{"compound": "K2HSBr", "space_group": "P21/m, #11", "method": "r²SCANh", "calculated Eg^dir [eV]": 4.673}
{"compound": "rhodium silicide (RhSi2)", "space_group": "Fm-3m, #225", "method": "LDA (VWN)", "average DOS within approximately ±0.2 eV of the Fermi level [states/eV per atom]": 0.316, "⟨vF⟩ [10⁵ m/s]": 8.655}
{"compound": "Rh3PtAl4 intermetallic", "space_group": "Pmmm, #47", "system": "P = 6 GPa", "method": "MACE-MPA-0 (machine-learned potential)", "volume [Å3/atom]": 13.4}
{"compound": "magnesium platinum carbide (Mg2Pt6C)", "space_group": "Fm-3m, #225", "method": "r2SCAN", "average DOS within approximately ±0.2 eV of the Fermi level [states/eV per atom]": 0.097}